| crystal | symmetry | case | method | hybrid-functional donor level depth below the CBM for the relaxed defect [eV] | acceptor transition level of the defect relative to the valence band maximum, from a relaxed hybrid-functional calculation [eV] | min(EC − ET, ET − EV) for the deepest defect level (hybrid, relaxed) [eV] |
|---|---|---|---|---|---|---|
| ordered Ga0.5Al0.5N | P3m1 | O substituting for N (O_N) | HSE06's form, relaxed | 0.20 | 4.54 | 0.20 |